First-principles data

At the r²SCAN level, Mg5SeTe4 (space group I-4m2) shows a calculated band gap of 2.85 eV. At the LDA level, CaZn2As2 (space group No. 164) shows a calculated band gap of 0.45 eV. According to DD-PBE0, Se4O9 (space group R-3) (-2% biaxial strain in the (0001) plane) has a calculated band gap of 3.24 eV. According to HLE17, Hf2RuN3 (space group No. 71) has a calculated band gap of 0.00 eV.